| Formula | Method | Remark | Grain boundary energy [J/m²] |
|---|---|---|---|
| (415̄3) twin in WC-type TaN | GGA-PBEsol | not checked against measurements; a lower structure may exist | 3.183 |